Computed values

YLuNb₂O₈ [P1, triclinic] by DFT (PBEsol) → calculated bandgap energy 2.79 eV
Hf2ZrSe6 [R-3], neutral Hf vacancy, 36-atom cell by DFT (PBE) (remark: doubtful: the moment doesn't fit the electron count, so bands are partly filled on this k-mesh) → total spin magnetic moment of the cell 0.808 μB, highest spin moment of any atom 0.124 μB